Within DFT-r2SCAN, GaAl2N3 (#156) ((0001) biaxial strain, ε = -1%) (remark: without LO-TO splitting) is found to have a highest Γ-point phonon frequency of 808 cm^-1.
RaSnF6 (#148) (at 12 GPa) was studied in DFT-PBEsol (remark: without LO-TO splitting), where its highest Γ-point phonon frequency equals 586 cm^-1.
CuPSe (#31) was studied in MACE-MPA-0 (machine-learned potential) (remark: without LO-TO splitting), where its highest Γ-point phonon frequency equals 302 cm^-1.
SrRh2P2 (#154) was studied in DFT-PBEsol (remark: without LO-TO splitting), where its highest Γ-point phonon frequency equals 460 cm^-1.
Within DFT-r2SCAN, Nb2PdSi2 (#71) (uniaxially strained by -0.75% along [100]) (remark: without LO-TO splitting) is found to have a highest Γ-point phonon frequency of 492 cm^-1.
Within r²SCAN+D3(BJ), Sc2SnSe5 (#2) (remark: without LO-TO splitting) is found to have a highest Γ-point phonon frequency of 263 cm^-1.
Within DFT-r2SCAN, ZrSn2O6 (#162) (remark: without LO-TO splitting) is found to have a highest Γ-point phonon frequency of 715 cm^-1.
MgHfO3 (#12) was studied in DFT-r2SCAN (remark: without LO-TO splitting), where its highest Γ-point phonon frequency equals 727 cm^-1.